1. FeCoNi2 (P-3m1): HISS (remark: doubtful: the run may have ended in a false, metastable or unconverged electronic or spin state) net moment 1.6 μB/atom
2. Ni3Pd3C2 (C2): PET-OMat-S (machine-learned potential) bulk modulus 174 GPa
3. Cd2HgSSeTe (C2): DFT-PBEsol (remark: doubtful: it relaxed to a cell whose proportions differ from the given one's by over 8%) energy of mixing from Cd3SSeTe and Hg3SSeTe in the Imm2 structure -5.968 meV/atom
4. TiRuSi (Pnma), Sb(Si) defect, 12.5% Sb: MS-PBEl density of states within about 0.4 eV of the Fermi level 0.462 states/eV per atom
5. Ba3ScIr2O9 (P-3m1), Y(Ba) defect (site 1 of 2), 1 in 6: MS-PBEl (remark: doubtful: it includes the strain energy of another functional's geometry) substitution energy -1.4 eV
6. InAu7Ge2 (I4/mmm): DFT-r2SCAN energy of formation 0.0 eV/atom
7. V2Pd5 (C2/c), (110) surface, 8.7 Å film: DFT-PBEsol calculated band gap 0.0 eV
8. NbMoCo4 (P-3m1), (10-10) surface, 4.0 Å film: DFT-r2SCAN (remark: doubtful) work function 4.2 eV
9. Ta2Nb2Ru (I4/mmm), (110) surface, 4.5 Å film: DFT-r2SCAN density of states within about 0.2 eV of the Fermi level 1.222 states/eV per atom
10. IrIn3(110) slab (Pnma), 5.5 Å film: vdW-DF-C09 (remark: doubtful: it includes the strain energy of another functional's geometry) surface energy 1.2 J/m2
11. BaPtGe3 (I4mm), Fe(Pt) defect, 1 in 5: DFT-PBEsol density of states within about 0.4 eV of the Fermi level 0.380 states/eV per atom
12. Pb4CdTe5(100) slab (C2/m), 3.9 Å film: HISS calculated band gap 0.5 eV